First-principles data

rev-vdW-DF2//r2SCAN+rVV10 run on amorphous Al2O3 with 7.2 OH per nm², reaction C2H5O* + H* → EtOH at a full inhibitor layer of ethanol (bound by EtOH + OH* → C2H5O* + H2O; 5.4 per nm²), 1.11 nm² cell (remark: r2SCAN+rVV10 missed its lab check on layers' densities and losses; one patch of a glass that a learned potential made; the slab has a lower form) finished: Ea = 0.24 eV, ΔEr (products adsorbed on the surface) = 0.02 eV, reaction energy with products at infinite separation = 0.75 eV, byproduct desorption energy, E_des = 0.73 eV
DLPNO-CCSD(T)/CBS//B3LYP-D4 plus ωB97M-V/SMD solvation run on Mo–O bond cleavage in MoO2(OH)-OMoO2OH (a cluster model of MoO3) by HF in aqueous solution, plus 3 explicit H2O, etchant conc. 1 M, route beginning with attachment of the incoming group to the metal (remark: this method missed its lab check; the metal has fewer neighbors than in many solids, so may react far more easily than its film; the metal may hold too few waters; ωB97M-V's barriers on metals are below measured ones; forms with a further bridge, which can be much lower, were left out) finished: Gibbs free energy barrier at 25 °C (largest rise from the reactants or any preceding minimum) = 87.6 kJ/mol, base-10 logarithm of the per-bond Eyring rate in s⁻¹ at 25 °C and an etchant concentration of 1 mol L⁻¹ = -2.6